Computed values

the sublimation In2(NMe2)4(Me)2(s) → In2(NMe2)4(Me)2(g) (molecular crystal, space group P21/c, 4 formula units per primitive cell, hypothetical packing copied from the Ga analogue, an ordered model of a disordered crystal) was studied in r2SCAN-D4//rev-vdW-DF2 (remark: the same calculation in rev-vdW-DF2 missed its lab check on differences between like compounds; the real compound may be bridged, and far less volatile), where its sublimation energy excluding zero-point and thermal contributions equals 107.9 kJ/mol, its enthalpy of sublimation at 298 K, estimated as the static sublimation energy minus 2RT equals 102.9 kJ/mol and its D4 vdW part of the vibrationless sublimation energy equals 67.7 kJ/mol. the gas-phase electron-impact dissociative ionization e + FSO3H → OSFO2⁺ + H + 2e (parent molecule: fluorosulfonic acid) was studied in r2SCAN-D4//ωB97X-D3(BJ) (remark: not checked against measurements), where its thermodynamic energy threshold E_thr at 0 K equals 17.15 eV. the gas-phase dissociative ionization e⁻ + SeH(OMe) → SeH + OCH3⁺ (rearranged) + 2 e⁻ was studied in CCSD(T)//ωB97X-D3(BJ) (remark: not checked against measurements), where its thermodynamic energy threshold E_thr at 0 K equals 9.32 eV. Within ωB97X-D3(BJ), the reactant complex of the gas-phase reaction MoOF4 + Si(OH)2(OSiH3)2 → Mo(OSi(OH)(OSiH3)2)(OH)F4 (singlet; second reactant: a molecular model of a geminal silanol; surface modeled: silica) is found to have a H-O bond length (bond that breaks during the reaction) of 0.97 Å, a Mayer bond order for the hydrogen–oxygen bond that undergoes cleavage in the reaction of 0.91, a Mo–O distance (bond formed in the reaction) of 2.17 Å, a Mayer bond order of the Mo–O bond formed in the reaction of 0.37, a H–O distance (bond formed in the reaction) of 2.51 Å and a Mayer bond order of the H–O bond formed in the reaction of 0.00. Ti(NMe2)4 adsorbed on bare MgO(100) (molecular adsorbate, areal density 0.71 nm⁻²) was studied in r2SCAN+rVV10, where its length of the shortest adsorbate-to-surface N-Mg bond equals 2.32 Å, its length of the shortest adsorbate-to-surface Ti-O bond equals 2.19 Å, its largest change in Ti-N bond length on adsorption equals 0.138 Å, its largest change in C-N bond length on adsorption equals 0.020 Å and its largest change in C-H bond length on adsorption equals -0.012 Å. Within ωB97M-V//ωB97X-D3(BJ), the gas-phase dissociation HfH(iPr)3⁻ → HfH(iPr)2⁻ + iPr (remark: not checked against measurements; the ion is at best metastable) is found to have an E_diss at 0 K of 2.72 eV. w-Al0.75Sc0.25N:B with B at 12.5% of cation sites (relaxed lattice parameters and positions (zero stress), one Al30Sc12B6N48 SQS, no configurational averaging) was studied in LDA (remark: the same calculation in r2SCAN+rVV10 missed its lab check), where its ε∞ (E ⊥ c) equals 5.45 and its εzz^∞ (z ∥ c) equals 5.66. a (100)-oriented tetragonal Hf0.5Zr0.5O2 film (P42/nmc) sandwiched between short-circuited titanium-terminated TiN(111) electrodes (8 cation planes thick, ordered alloy, clamped to the polar phase's lattice, pseudocubic indices, fourfold axis in the plane along the polar phase's long axis, rock-salt TiN strained to fit the film, abrupt single-domain model) was studied in TASK on r2SCAN+rVV10 geometries (remark: not checked against measurements), where its magnitude of the out-of-plane electric field in the film equals 0.0 MV/cm. The etch step (*O)2(*S)SiF + HF(g) → (*O)2SiF2 + *SH (HF breaking the Si-S back bond; S in place of one of the site's O neighbours) on SiO2(101) surface in the α-cristobalite phase with a silanol number of 4.9 OH/nm² (single silanols) (simulation cell of 1.63 nm²) was studied in r2SCAN+rVV10, where its r(Si–F) (newly formed bond, product) equals 1.57 Å and its r(S–H) (newly formed bond, product) equals 1.34 Å. the aqueous cleavage of the Sn-O bond of Sn(CH3)(OH)2-OSn(OH)2CH3 (a cluster model of a tin-oxo resist) by HF with H3O⁺ (explicit solvation by 3 extra waters, 1 molar etchant in preassociated form, bond from metal to entering group formed first) was studied in LC-ωPBE-D3(BJ)/SMD//B3LYP-D4 (remark: this method missed its lab check; the change with temperature is unreliable; the metal has fewer neighbors than in many solids, so may react far more easily than its film; the metal may hold too few waters; ωB97M-V's barriers on metals are below measured ones; forms with a further bridge, which can be much lower, were left out), where its log10 of the pseudo-first-order Eyring rate constant per bond in s⁻¹ at 80 °C and 1 mol/L preassociated etchant equals 6.3. The reaction Hf(NEtMe)4 → Hf(NEtMe)3* + NEtMe* (dissociative adsorption) on bare beta-Si3N4(0001) (A = 1.50 nm² per surface cell) was studied in r2SCAN+rVV10 (remark: this method missed its lab check on barriers; other bonds change too), where its reverse barrier equals 0.98 eV. Within r2SCAN+rVV10//rev-vdW-DF2, the reaction CH2C(O)CHCHCHCH* + O* → CHCHCHCHC(CH)O* + OH* on Ir(211) (remark: not checked against measurements) is found to have an energy change of the surface reaction, each species adsorbed on its own of -0.14 eV.